{"formula": "intermetallic Ta2RuPt6", "sg": "C2/m", "xc": "DFT (r2SCAN)", "principal EFG component V_zz at the Ta site [×10²¹ V/m²]": 4.75}
{"formula": "BaCa2LaAu", "sg": "P4/mmm", "xc": "DFT (r2SCAN)", "principal EFG component V_zz at the Au site [×10²¹ V/m²]": 38.2, "gold electric field gradient (EFG) asymmetry parameter": 0.00, "absolute value of the nuclear quadrupole coupling constant of gold [MHz]": 505, "maximum gold nuclear quadrupole resonance (NQR) frequency [MHz]": 252}
{"formula": "intermetallic Ti2AuZn2", "sg": "P4/mbm", "xc": "DFT (r2SCAN)", "principal EFG component V_zz at the Au site [×10²¹ V/m²]": 21.9, "gold electric field gradient (EFG) asymmetry parameter": 0.00}
{"formula": "intermetallic La5Ru2Pt", "sg": "I4/mcm", "xc": "DFT (r2SCAN)", "principal EFG component V_zz at the Pt site [×10²¹ V/m²]": -10.5, "platinum electric field gradient (EFG) asymmetry parameter": 0.00}
{"formula": "MoCrNiIr", "sg": "Pmmm", "xc": "DFT (r2SCAN)", "principal EFG component V_zz at the Ir site [×10²¹ V/m²]": -6.23, "iridium electric field gradient (EFG) asymmetry parameter": 0.08, "absolute value of the nuclear quadrupole coupling constant of iridium [MHz]": 123, "maximum iridium nuclear quadrupole resonance (NQR) frequency [MHz]": 61.5}
{"formula": "MnAuSe2 (manganese gold selenide)", "sg": "Ibam", "xc": "r2SCAN+rVV10", "principal EFG component V_zz at the Mn site [×10²¹ V/m²]": 3.49, "principal EFG component V_zz at the Au site [×10²¹ V/m²]": -40.0, "gold electric field gradient (EFG) asymmetry parameter": 0.37}
{"formula": "intermetallic AuZn2Sn", "sg": "Cm", "xc": "DFT (r2SCAN)", "principal EFG component V_zz at the Au site [×10²¹ V/m²]": -12.1, "gold electric field gradient (EFG) asymmetry parameter": 0.88, "absolute value of the nuclear quadrupole coupling constant of gold [MHz]": 161, "maximum gold nuclear quadrupole resonance (NQR) frequency [MHz]": 90.1}
{"formula": "CaOsF6", "sg": "R-3", "xc": "DFT (r2SCAN)", "principal EFG component V_zz at the Os site [×10²¹ V/m²]": 44.2, "osmium electric field gradient (EFG) asymmetry parameter": 0.29}
{"formula": "La2Ir3Ga", "sg": "R-3m", "xc": "DFT (r2SCAN)", "principal EFG component V_zz at the Ir site [×10²¹ V/m²]": 26.8, "iridium electric field gradient (EFG) asymmetry parameter": 0.66}
{"formula": "KNa3Au2Sb2 (potassium sodium gold antimonide)", "sg": "Pm", "xc": "r2SCAN+rVV10", "principal EFG component V_zz at the Au site [×10²¹ V/m²]": -42.4, "gold electric field gradient (EFG) asymmetry parameter": 0.49}
{"formula": "IrN6Na3O12", "sg": "R-3m", "xc": "DFT (r2SCAN)", "principal EFG component V_zz at the Ir site [×10²¹ V/m²]": -0.96, "iridium electric field gradient (EFG) asymmetry parameter": 0.00, "absolute value of the nuclear quadrupole coupling constant of iridium [MHz]": 18.9, "maximum iridium nuclear quadrupole resonance (NQR) frequency [MHz]": 9.47, "nitrogen electric field gradient (EFG) asymmetry parameter": 0.23}
{"formula": "intermetallic YZrAu", "sg": "P2_1/m", "xc": "DFT (r2SCAN)", "principal EFG component V_zz at the Au site [×10²¹ V/m²]": 23.5, "gold electric field gradient (EFG) asymmetry parameter": 0.20, "absolute value of the nuclear quadrupole coupling constant of gold [MHz]": 311, "maximum gold nuclear quadrupole resonance (NQR) frequency [MHz]": 157}
{"formula": "intermetallic La2PtGa7", "sg": "P-4m2", "xc": "DFT (r2SCAN)", "principal EFG component V_zz at the Pt site [×10²¹ V/m²]": -12.5, "platinum electric field gradient (EFG) asymmetry parameter": 0.00}
{"formula": "La2Ir4AuSb3 (lanthanum iridium gold antimonide)", "sg": "P-4m2", "xc": "DFT (r2SCAN)", "principal EFG component V_zz at the Au site [×10²¹ V/m²]": 2.34, "gold electric field gradient (EFG) asymmetry parameter": 0.00}
{"formula": "intermetallic Y3Mg3Rh2Au", "sg": "P-62m", "xc": "DFT (r2SCAN)", "principal EFG component V_zz at the Au site [×10²¹ V/m²]": 13.5, "gold electric field gradient (EFG) asymmetry parameter": 0.00, "absolute value of the nuclear quadrupole coupling constant of gold [MHz]": 178, "maximum gold nuclear quadrupole resonance (NQR) frequency [MHz]": 89.1}
{"formula": "Au2O3 (gold oxide)", "sg": "Fdd2", "xc": "DFT (r2SCAN)", "principal EFG component V_zz at the Au site [×10²¹ V/m²]": 3.67, "gold electric field gradient (EFG) asymmetry parameter": 0.39, "absolute value of the nuclear quadrupole coupling constant of gold [MHz]": 48.6, "maximum gold nuclear quadrupole resonance (NQR) frequency [MHz]": 24.9}